First-principles data

Compound & Symmetry & System & Theory & Remark & Result \\
\hline
TiPdIn & P63/mmc & (10-10) surface, 16.0 Å film & TASK & - & work function 4.49 eV \\
La3CdO4 & Pm-3m & phosphorus on the oxygen site (next to 6 La), 12.5% P & DFT-r2SCAN & - & lattice constant a 5.262 Å; mean distance from the doped site to its 6 nearest neighbours 2.712 Å; change in volume per atom 8.270 % \\
Ti2NbCo4Ag & P2/m & - & PET-OMat-S (machine-learned potential) & - & shear modulus (Hill average) 49.82 GPa; Young's modulus (Hill average) 135.9 GPa; highest zone-centre vibration of the computed cell 286.2 cm⁻¹; energy of mixing from Ti3Co4Ag and Nb3Co4Ag in the R-3m structure -4.435 meV/atom; Poisson's ratio (Hill average) 0.364; longitudinal speed of sound in a polycrystal 5.349 km/s \\
MnIr3 & P63/mmc & - & DFT (LDA) & not the ground state & net magnetic moment 0.41 μB per atom \\
HoCuS2 & Pnma & - & DFT-PBEsol & not the ground state & net magnetic moment 1.00 μB per atom \\
BaMg5Au2 (010) & Immm & 12.4 Å film & DFT (LDA) & doubtful: it includes the strain energy of another functional's geometry & surface energy 0.94 J/m² \\
In2GaTeSe2 & Cm & atomically thin sheet, 1 layer & rVV10 & - & calculated smallest direct gap 1.157 eV \\
Hf3V2Se10 & P-1 & sulfur on the selenium site (site 4 of 5), 1 in 20 & TASK & doubtful: the cells may differ in a second way, such as a distortion that only some of them made, so their differences needn't come from the stated change & density of states within about 0.4 eV of the Fermi level 0.371 states/eV per atom; spin polarisation near the Fermi level 65.74 %; net spin moment of the cell 4.327 μB; largest spin moment on one atom 1.797 μB \\
Sr8Ir4CoPt3 & R3m & - & DFT-PBEsol & - & volume 32.0 Å³ per atom \\
Be3ZnCd2Se3Te3 (10-10) & P31m & 18.3 Å film & TM & - & calculated smallest direct gap 1.830 eV \\
Cr4Al & - & (110)-oriented film, about 9 Å thick ({310} on the underlying cubic axes) & DFT-HSE06 & - & calculated band gap 0.00 eV \\
MnPt5 & Cmmm & - & MGGAC & - & net magnetic moment 0.91 μB per atom \\
ordered Zr0.5Ti0.5Se2 & P2/m & - & GFN1-xTB (tight binding) & - & density of states within about 0.4 eV of the Fermi level 1.222 states/eV per atom \\
La4AgZn3 & P4/mmm & scandium on the lanthanum site (next to 4 Ag, 6 La and 4 Zn), 1 in 16 & DFT-r2SCAN & - & density of states within about 0.4 eV of the Fermi level 0.908 states/eV per atom \\
ScHf3Te8 & C2/m & neutral scandium interstitial, 24-atom cell & rev-vdW-DF2 & - & density of states within about 0.4 eV of the Fermi level 0.271 states/eV per atom \\
BaIr2Sn2 & I4/mmm & neutral missing barium atom, 25-atom cell, from the pure elements & DFT-r2SCAN & - & formation energy 3.30 eV \\